{"compound": "Zr2TiS2Se4", "space_group": "P3m1", "method": "r2SCAN+D3(BJ)", "lattice constant a [Å]": 3.672, "lattice constant c [Å]": 18.03, "ρ [g/cm³]": 4.813, "average distance from each atom to its closest neighbor [Å]": 2.602, "minimum distance from S to its nearest neighbors [Å]": 2.563, "longest S bond length in the first coordination shell [Å]": 2.564}
{"compound": "Bi2AgF8", "space_group": "C2/m, No. 12", "system": "external pressure of 20 GPa", "method": "DFT-r2SCAN", "lattice constant a [Å]": 12.73, "length of lattice vector b [Å]": 3.965, "lattice constant c [Å]": 5.200, "ρ [g/cm³]": 9.329, "average distance from each atom to its closest neighbor [Å]": 2.163, "minimum distance from F to its nearest neighbors [Å]": 2.080}
{"compound": "ordered YSc0.5Al0.5N2", "space_group": "C2/m, No. 12", "system": "ε_[010] = +1%, uniaxial", "method": "DFT-PBEsol", "lattice constant a [Å]": 10.67, "length of lattice vector b [Å]": 3.269, "lattice constant c [Å]": 5.637, "ρ [g/cm³]": 5.240, "average distance from each atom to its closest neighbor [Å]": 2.251, "minimum distance from Y to its nearest neighbors [Å]": 2.347}
{"compound": "InSbO2", "space_group": "R-3m, No. 166", "method": "DFT-r2SCAN", "lattice constant a [Å]": 3.312, "lattice constant c [Å]": 20.21, "ρ [g/cm³]": 6.967, "average distance from each atom to its closest neighbor [Å]": 2.221}
{"compound": "ordered Ga0.75Al0.25Te0.25Se0.75", "space_group": "P3m1, No. 156", "system": "external pressure of 3 GPa", "method": "HSE06+D3", "lattice constant a [Å]": 3.771, "lattice constant c [Å]": 31.36, "ρ [g/cm³]": 5.164, "average distance from each atom to its closest neighbor [Å]": 2.458, "minimum distance from Al to its nearest neighbors [Å]": 2.438, "longest Al bond length in the first coordination shell [Å]": 2.577}
{"compound": "Ga2Au2Pd3", "space_group": "C2/m, No. 12", "method": "DFT-r2SCAN", "lattice constant a [Å]": 7.482, "length of lattice vector b [Å]": 4.339, "lattice constant c [Å]": 7.359, "ρ [g/cm³]": 12.59, "average distance from each atom to its closest neighbor [Å]": 2.618, "β angle of the conventional unit cell [deg]": 109.8}
{"compound": "ordered Cu2ZnSi0.5Ge0.5S4", "space_group": "C2, No. 5", "method": "DFT-HSE06", "lattice constant a [Å]": 7.546, "length of lattice vector b [Å]": 10.46, "lattice constant c [Å]": 7.553, "ρ [g/cm³]": 4.133, "average distance from each atom to its closest neighbor [Å]": 2.238, "β angle of the conventional unit cell [deg]": 90.00}
{"compound": "Rh5IrTi2", "space_group": "I4/mmm, No. 139", "method": "DFT-r2SCAN", "lattice constant a [Å]": 5.411, "lattice constant c [Å]": 7.679, "ρ [g/cm³]": 11.85, "average distance from each atom to its closest neighbor [Å]": 2.706}